First-principles data

bare (100)-oriented silicon surface with asymmetric dimers in a primitive (2×2) pattern, surface Si atom (bonded to 3 Si, and to Zr of the adsorbate; 0.1 Å below the adsorbate-free surface's top heavy atom; one of 2 alike) beside intact adsorbed Zr(NMe2)4, 0.85 nm⁻² coverage / HSE06 ΔSCF on r2SCAN+rVV10 geometries (remark: its lab check passed, but had no case like this) / Si 2p3/2 core-level binding energy (CLBE, from the surface's pre-adsorption vacuum level, aligned to one measured peak): 103.77 eV / XPS chemical shift of Si 2p3/2 from the substrate component: -0.52 eV